Simulation summary

cubic perovskite O3SrTa by GGA-PBE -> polycrystalline shear modulus in the Voigt-Reuss-Hill approximation 80.89 GPa, Young's modulus (Voigt–Reuss–Hill average) 211.6 GPa, elastic tensor component C11 374.1 GPa, elastic tensor component C12 88.39 GPa, elastic tensor component C44 54.21 GPa, Hill-averaged Poisson ratio 0.308
CN2Nb2Ta [C2, #5], (100) biaxial strain, ε_∥ = +3.6%, ε_⊥ = 0 by GGA-PBEsol (remark: doubtful: the k-mesh, or the interpolation on it, may be too coarse) -> D(E) averaged from about 0.2 eV below to about 0.2 eV above E_F 0.464 states/eV per atom
ScGe2InTe5 [P3m1], +1% biaxial strain in the (0001) plane by rVV10 -> lattice parameter along the a axis 4.321 Å, lattice parameter c 17.06 Å, ρ_calc 5.676 g/cm³, mean NN distance 2.958 Å, shortest Ge nearest-neighbour distance 2.977 Å, longest Ge–neighbour distance in the first coordination sphere 3.150 Å
AlGaO4Zn [Imma, #74], -2.4% (001) biaxial strain by GGA-PBEsol -> cell volume per atom 9.7 Å^3/atom
cubic strontium titanate [Pm-3m, #221], under uniaxial strain of -3% in the [001] direction by PET-OMAD-S (machine-learned potential) -> total energy per atom referenced to zero strain 10.59 meV atom⁻¹, uniaxial stress (+ tensile, − compressive) -10.01 GPa
zirconium monophosphide [P63/mmc, #194], at the lattice parameters of ZrAs by PET-OMat-S (machine-learned potential) (remark: without LO-TO splitting) -> maximum zone-center phonon frequency (no LO-TO splitting) 326 cm⁻¹
AgAlOSe [Pmm2, #25], P = 2 GPa by revPBE+D3(BJ) (remark: doubtful) -> D(E) averaged from about 0.2 eV below to about 0.2 eV above E_F 0.317 states/eV per atom
C3Si3Sn2 [P3m1, #156] by RPBE -> formation energy per atom 0.43 eV atom⁻¹
Co2Fe2NiPt [P4mm, #99], +2.4% (001) biaxial strain by GGA-PBE -> D(E) averaged from about 0.2 eV below to about 0.2 eV above E_F 0.723 states/eV per atom, spin polarisation near the Fermi level -57.06 %, maximum atom-resolved spin moment 2.803 Bohr magnetons, total energy per atom referenced to zero strain 6.956 meV atom⁻¹, mean biaxial stress (tension positive) 3.761 GPa
CdO6Sc2Zn2 [R3m, #160] by GGA-PBEsol -> ρ_calc 5.052 g/cm³, mean NN distance 2.022 Å, lattice parameter along the a axis 3.366 Å, lattice parameter c 43.11 Å, avg. 1NN shell distance (Sc site) 2.100 Å
nickel chloride, 2D sheet by TPSS -> magnetic moment per atom 0.67 μ_B/atom
S2SeTeZn4 [Cm, #8] by SevenNet-l3i5 (machine-learned potential) -> cell volume per atom 23.4 Å^3/atom
BaO6Ru2Sr [P4/mmm, #123], under uniaxial strain of +1% in the [110] direction by GGA-PBE -> calculated bandgap energy 0.00 eV
Co5Ni [P2/m, #10], +1.5% (001) biaxial strain by r2SCAN+rVV10 -> magnetic moment per atom 1.63 μ_B/atom
ordered Ge0.125Si0.875 [Pm, #6], under uniaxial strain of -2.4% in the [001] direction by GFN1-xTB (tight binding) -> lowest Γ-point phonon frequency excluding acoustic modes (imaginary reported as negative) 71.17 cm⁻¹
Cu5IrTi3W [Amm2, #38], P = 8 GPa by LDA -> D(E) averaged from about 0.2 eV below to about 0.2 eV above E_F 0.683 states/eV per atom